Formula; Space group; System; Theory; Remark; Result
trigonal Hg1 Mg1 S6 Zn4; #156; neutral sulfur vacancy (VS) (site 2 of 6), 36-atom simulation cell, with respect to the elemental phases; r²SCAN; -; energy of formation 4.1 eV
orthorhombic V15 W1; #65; neutral vanadium vacancy (Vac_V) (site 4 of 7), W-rich case, periodic cell with 32 atoms; r2SCAN+SOC; -; energy of formation 2.9 eV
cubic Co1 Fe1 Mn1 V1; #216; -; SevenNet-l3i5 (machine-learned potential); without LO-TO splitting; maximum zone-center phonon frequency (no LO-TO splitting) 187 cm^-1
Pt2S2SeTe; Cm; -; rVV10; -; near-Fermi-level density of states (DOS, window half-width ≈ 0.4 eV) 0.274 states/eV per atom
trigonal Ga1 In2 Te3; #164; neutral interstitial indium (In_i), 24-atom simulation cell, with respect to the elemental phases; LAK; doubtful: it includes the strain energy of another functional's geometry; energy of formation 1.9 eV
monoclinic Ca1 Ge2 Zn3; #12; (100) slab, t_film = 21.5 Å; r2SCAN+rVV10; -; near-Fermi-level density of states (DOS, window half-width ≈ 0.2 eV) 0.245 states/eV per atom
Zr2Sn; I4/mcm; (101) surface, 10.9 Å film; HISS; -; near-Fermi-level density of states (DOS, window half-width ≈ 0.2 eV) 0.470 states/eV per atom
monoclinic Hf2 S4 Se2 Ta1; #12; -; r2SCAN+D3(BJ); -; formation enthalpy -1.5 eV/atom